Ba3SnO5 in #215 (on the lattice of Ba3GeO5) was studied in HSE06, where its bulk modulus B_0 equals 98 GPa.
Within mBJ, ScGeIO6 in #149 (remark: doubtful: the cell's symmetry or starting geometry may have kept it from a lower structure) is found to have a directional harmonic mean hole mass ⟨1/m_h*⟩⁻¹ of 0.660 m₀ and a median photon energy of the optical transitions of 8.111 eV.
Within HSE06, MgK2SiSe4 in #121 is found to have an atomic volume of 31.6 Å³/atom.
Within LDA+SOC, RuFe2ZnC in #123 (at 10 GPa) is found to have a net spin moment of 0.59 Bohr magnetons per atom.
HfSiO4 in I41/amd (-1% uniaxial strain along [001]) was studied in PBEsol, where its strain energy E_s equals 1.432 meV atom⁻¹ and its uniaxial stress (+ tensile, − compressive) equals -4.125 GPa.
Within HSE06, BaSrCa2P2O in #107 is found to have a calculated energy band gap of 1.53 eV.
Within MACE-MPA-0 (machine-learned potential), BaTiSe3 in Pm-3m is found to have a lowest optical phonon frequency at Γ (imaginary shown as negative) of -119.8 cm-1.
LiO8 in #8 was studied in r2SCAN, where its E_f equals -0.21 eV per atom.
Within r²SCAN+D3(BJ), TiReS4 in #164 is found to have a net spin moment of 0.08 Bohr magnetons per atom.
Within optB88-vdW, A15 Cr3Rh in Pm-3n is found to have an electronic density of states near the Fermi level (within about 0.2 eV) of 1.671 states/eV per atom.
MgFe3O4 in #221 (spins up-up-down) was studied in PBEsol+SOC, where its electronic density of states near the Fermi level (within about 0.2 eV) equals 1.225 states/eV per atom, its maximum site-projected spin moment equals 3.518 Bohr magnetons, its maximum absolute local orbital moment equals 0.145 Bohr magnetons and its energy relative to the FM-initialized state equals 175.9 meV per Fe atom.
KNaMnCl6 in #149 was studied in MACE-MPA-0 (machine-learned potential), where its bulk modulus B_0 equals 8 GPa.
Within r2SCAN, Pb3Se4 in #12 is found to have an E_f of -0.42 eV per atom.
KSnP in P63mc was studied in PET-MAD-S 1.6 (machine-learned potential), where its E_f equals -0.47 eV per atom.
Within PBEsol, Zr2CrWTa4C8 in #2 is found to have an electronic density of states near the Fermi level (within about 0.4 eV) of 0.350 states/eV per atom, a spin polarization near the Fermi level of 1.67 % and a maximum site-projected spin moment of 1.750 Bohr magnetons.
Within r2SCAN, Sc2LiCu2 in #139 is found to have an elastic stiffness coefficient c33 of 62.88 GPa, an elastic stiffness coefficient c44 of 40.05 GPa, a Hill-averaged Poisson ratio of 0.256, an aggregate compressional wave velocity V_P of 4.799 km s⁻¹, a polycrystalline shear wave velocity of 2.748 km s⁻¹ and a Debye temperature Θ_D from the average sound velocity of 350.0 K.